First-principles data

Compound, Space group, Case, Method, Result, measured
In2Ga2PSb3, P-4m2, on the lattice of In2Al2PSb3, PBEsol, elastic stiffness constant C44 34.60 GPa; Poisson's ratio (Hill) 0.267; isotropic aggregate VP 3.988 km s⁻¹; transverse elastic wave velocity in the polycrystal 2.249 km s⁻¹; θD^el 241.0 K, -
FrK2NbO4, "I-42m, #121", -, PET-MAD-S 1.6 (machine-learned potential), elastic stiffness constant C44 5.28 GPa; Poisson's ratio (Hill) 0.376; isotropic aggregate VP 3.332 km s⁻¹; transverse elastic wave velocity in the polycrystal 1.484 km s⁻¹; θD^el 177.5 K, -
ZnAl2O4, "P-42m, #111", cell parameters taken from CdAl2O4, MACE-MPA-0 (machine-learned potential), elastic stiffness constant C44 43.40 GPa; Poisson's ratio (Hill) 0.238, -
Co2AgAl, "P4/mmm, #123", -, MACE-MPA-0 (machine-learned potential), elastic stiffness constant C44 109.9 GPa; Poisson's ratio (Hill) 0.321; isotropic aggregate VP 5.142 km s⁻¹; transverse elastic wave velocity in the polycrystal 2.638 km s⁻¹; θD^el 371.9 K, -
Be4ZnSe5, "I-4m2, #119", -, PET-OMat-S+D3(BJ) (machine-learned potential), elastic stiffness constant C44 59.33 GPa; Poisson's ratio (Hill) 0.243; isotropic aggregate VP 5.500 km s⁻¹; transverse elastic wave velocity in the polycrystal 3.204 km s⁻¹; θD^el 405.4 K, -
chalcopyrite CdGeP2, I-42d, -, MACE-MPA-0 (machine-learned potential), elastic stiffness constant C44 29.65 GPa; Poisson's ratio (Hill) 0.343; isotropic aggregate VP 4.696 km s⁻¹; transverse elastic wave velocity in the polycrystal 2.293 km s⁻¹; θD^el 268.9 K, "Debye temperature 340 K (chalcopyrite, calorimetric, 0 K value, low-temperature specific heat)"
YRh2Al2, "I4/mmm, #139", -, MACE-MPA-0 (machine-learned potential), elastic stiffness constant C44 27.52 GPa; Poisson's ratio (Hill) 0.398; isotropic aggregate VP 4.767 km s⁻¹; transverse elastic wave velocity in the polycrystal 1.963 km s⁻¹; θD^el 252.0 K, -
SrLa2SnO6, "R3, #146", -, MACE-MPA-0 (machine-learned potential), elastic stiffness constant C44 42.92 GPa; Poisson's ratio (Hill) 0.313; isotropic aggregate VP 5.170 km s⁻¹; transverse elastic wave velocity in the polycrystal 2.698 km s⁻¹; θD^el 354.5 K, -